We ran HSE06 ΔSCF on r2SCAN+rVV10 geometries on a surface Al atom (bonded to H and 3 O; 0.3 Å above the adsorbate-free surface's top heavy atom) beside intact adsorbed trisilylamine on pristine (0001) facet of α-phase Al₂O₃ (surface coverage 0.73 nm⁻²) (remark: its lab check passed, but had no case like this; its calibration, in a metal, may not carry over; at best metastable, as a reacted form is lower) and found that its Al 2p3/2 core-level binding energy (CLBE, from the surface's pre-adsorption vacuum level, aligned to one measured peak) is 78.23 eV.